Simulation summary

Compound & Case & Theory & Piezoelectric tensor component e33 at fixed internal coordinates [C m⁻²] & Internal-relaxation part of the piezoelectric stress coefficient e33 [C m⁻²] & Clamped-ion C33 [GPa] \\
\hline
polar Pca2₁ Hf$_{0.5}$Zr$_{0.5}$O$_2$ with cation-site Ta and anion-site N fractions of 12.5% and 6.25% respectively & mechanically free, single Hf$_{14}$Zr$_{14}$Ta$_4$O$_{60}$N$_4$ SQS, monodomain, long axis as 1, polarization as 3, sign of P taken from the fluorite reference & r²SCAN+rVV10 & 0.64 & -1.95 & 454 \\
wurtzite GaN with Be on 4.17% of the cation sites and Ge on 4.17% of the cation sites & stress-free, one quasi-random Ga44Be2Ge2N48 cell, single domain & r²SCAN+rVV10 & -0.86 & 1.60 & 470 \\